First-principles data

We ran DFT (r2SCAN) on the Sc4SiN3(40-1) surface in C2/m and found that its workfunction is 2.75 eV.

We ran DFT (r2SCAN) on wurtzite-derived zinc silicon nitride and found that its cell volume per atom is 10.3 Å³ per atom.

When Zn2GeSiP4 in I-4 is calculated with hybrid DFT (HSE06), the calculated smallest direct band-gap energy Eg,dir is 2.07 eV.

When AlZnSbTe in R3m is calculated with r2SCAN+rVV10, the modulus of rigidity (G) is 29 GPa and the E is 73.5 GPa.

When MgCdZn2Te4 in I-42m is calculated with HSE06 with spin-orbit coupling, the calculated bandgap is 1.94 eV.

Experimentally, MnF3 (C2/c) has a formation enthalpy of -261 kcal/mol (298.15 K). We ran r2SCAN+U on MnF3 in C2/c and found that its formation enthalpy is -2.77 eV/atom.

We ran DFT (r2SCAN) on the IrNi4(121) surface in I4/m and found that its workfunction is 5.06 eV.

When the RhFe3(0001) surface in P-6m2 is calculated with DFT (r2SCAN), the surface formation energy is 2.08 J/m2.